Calculated properties

GGA-PBEsol run on α-cristobalite SiO₂(101) surface with 4.9 single silanol groups per nm², band of the rock of CH3 bonded to N (the 3rd highest in wavenumber of 4 such; 2 modes per cell) at the reacting site after the step O-H* + SiMe2(NMe2)2 → O-SiMe(NMe2)2* + CH4, 1.6 nm² cell (remark: not checked against measurements; the product may have lower forms; rough, from few k-points) finished: infrared intensity (per cell, summed over both in-plane directions) = 17 km/mol